zircon-type GdVO4(110) covered by orthorhombic Ag3Sn(100) by r2SCAN+rVV10 => shortest interfacial contact distance 2.29 Å, potential step due to the interface dipole -0.223 eV
Fm-3m Au(111) on F-43m ZnTe(110) by r2SCAN+rVV10 => shortest interfacial contact distance 2.60 Å, potential step due to the interface dipole 0.742 eV
cubic In2O3(110) covered by cubic TmAu(110) by r2SCAN+rVV10 => shortest interfacial contact distance 2.06 Å, potential step due to the interface dipole -0.627 eV
I4/mmm In(101) on Fddd Ag2SO4(001) by r2SCAN+rVV10 => shortest interfacial contact distance 2.45 Å, potential step due to the interface dipole -1.01 eV
cubic ZnS(111)B covered by rhombohedral PdCoO2(0001), fit 2 by r2SCAN+rVV10 => shortest interfacial contact distance 2.32 Å, potential step due to the interface dipole -1.46 eV
zinc-blende AlSb(110) covered by orthorhombic Mo2C(101) by r2SCAN+rVV10 => shortest interfacial contact distance 1.98 Å, potential step due to the interface dipole -0.494 eV
fluorite-type HgF2(100) covered by fcc Ni(100) by r2SCAN+rVV10 => shortest interfacial contact distance 1.93 Å, potential step due to the interface dipole -2.34 eV
P4/mmm MnIr(110) on Pm-3m SrTiO3(110), fit 2 by r2SCAN+rVV10 => shortest interfacial contact distance 2.01 Å, potential step due to the interface dipole 0.795 eV
Cmcm Pd3Te2(010) on P-3m1 MgI2(01-11) by r2SCAN+rVV10 => shortest interfacial contact distance 2.73 Å, potential step due to the interface dipole 0.145 eV
cubic ZnSe(110) covered by fcc Pt(110) by r2SCAN+rVV10 => shortest interfacial contact distance 2.40 Å, potential step due to the interface dipole 0.364 eV
rock-salt MgO(100) covered by cubic Sc3InN(100) by r2SCAN+rVV10 => shortest interfacial contact distance 2.32 Å, potential step due to the interface dipole 1.84 eV
P63/mmc Ru(0001) on Fm-3m Li2Te(111) by r2SCAN+rVV10 => shortest interfacial contact distance 2.68 Å, potential step due to the interface dipole 2.91 eV